First-principles data

PBEsol gives Al_Ge (site 5 of 5) in ordered GeS0.4Te0.6 (space group Cm) (20% Al) an average distance from the dopant site to its 6 nearest neighbors of 2.860 Å.